Simulation summary

r²SCAN+rVV10 gives CuIn3Se5 (P1) an occupied Se 4p band center relative to the valence band maximum of -3.08 eV.
r²SCAN shifted to the HSE06 gap predicts that tetragonal Cd4OF6 (P4_2/nmc, No. 137) has a zero-frequency electronic refractive index of 1.66, an ion-clamped dielectric constant of 2.77, a refractive index at 589 nm of 1.69, a zero-frequency electronic birefringence Δn(0) of 0.009, a birefringence (λ = 589 nm) of 0.011 and an Abbe coefficient of 36.
DFT-r2SCAN gives tetragonal Ta5RuRh4 (P4/mmm, No. 123) a DOS at the Fermi level (SOC included) of 0.81 per eV per atom and an atomization energy per atom with SOC of 6.92 eV/atom.
r²SCAN+rVV10 gives tetragonal Ba2S3 (I4_1md, No. 109) a C11 of 73.1 GPa, a C12 of 5.0 GPa, a C13 of 31.5 GPa, a C33 of 86.4 GPa, a C44 of 12.6 GPa and a C66 of 15.1 GPa.
DFT-r2SCAN gives trigonal Sc2C (discandium carbide) (P-31m, No. 162) an ε2^inter(0.5 eV) of 34, an ε2^inter(0.75 eV) of 21, an ε2^inter(1 eV) of 13, an ε2^inter(1.25 eV) of 12, an ε2^inter(1.5 eV) of 15 and an ε2^inter(2 eV) of 14.
DFT-r2SCAN predicts that LaFe2Co2B (Cmm2) has a heat of formation of -0.10 eV/atom.
r²SCAN shifted to the HSE06 gap gives tetragonal LaCuO3 (P4/mbm, No. 127) a zero-frequency electronic refractive index of 3.35, an ion-clamped dielectric constant of 11.2, a refractive index at 589 nm of 5.22, a zero-frequency electronic birefringence Δn(0) of 0.162, a birefringence (λ = 589 nm) of 0.542 and an optical absorption edge at 1 μm⁻¹ (direct transitions only) of 2.27 eV.
DFT-r2SCAN gives orthorhombic CaCu2Ga5 (Immm, No. 71) a 3d-projected electron count per Cu site in the occupied bands of 9.7, a Cu 3d-band center vs. EF (occupied states) of -3.95 eV, a 4s-projected electron count per Ga site in the occupied bands of 1.2, a Ga 4s-band center vs. EF (occupied states) of -6.50 eV, a 4p-projected electron count per Ga site in the occupied bands of 2.3 and a Ga 4p-band center vs. EF (occupied states) of -3.89 eV.